formula  system  functional  result
ligand redistribution Zr(CH₃)Cl₃(g) + Al(CH₃)₃(g) → Zr(CH₃)₂Cl₂(g) + Al(CH₃)₂Cl(g)  -  ωB97X-D3(BJ)  Zr-Cl distance (reacting bond in the first reactant) 2.33 Å; Zr-Cl Mayer bond order (reacting bond in the first reactant) 1.08; Hirshfeld charge on the Zr in the first reactant 0.66 e; Al-C distance (reacting bond in the second reactant) 1.96 Å; Al-C Mayer bond order (reacting bond in the second reactant) 1.05; Hirshfeld charge on the Al in the second reactant 0.59 e
reactant complex for gas-phase abstraction from ZrCl₄ by GeH₃ to give ZrCl₃ and GeH₃Cl  doublet  ωB97X-D3(BJ)  Zr-Cl distance (bond that the reaction breaks) 2.33 Å; Zr-Cl Mayer bond order (bond that the reaction breaks) 1.08; Ge-Cl distance (bond that the reaction forms) 3.36 Å; Ge-Cl Mayer bond order (bond that the reaction forms) 0.03
the gas-phase ligand exchange ZrCl4 + Ga(CH3)3 → Zr(CH3)Cl3 + Ga(CH3)2Cl  -  ωB97X-D3(BJ)  Zr-Cl distance (reacting bond in the first reactant) 2.31 Å; Zr-Cl Mayer bond order (reacting bond in the first reactant) 1.12; Hirshfeld charge on the Zr in the first reactant 0.63 e; Ga-C distance (reacting bond in the second reactant) 1.97 Å; Ga-C Mayer bond order (reacting bond in the second reactant) 1.03; Hirshfeld charge on the Ga in the second reactant 0.52 e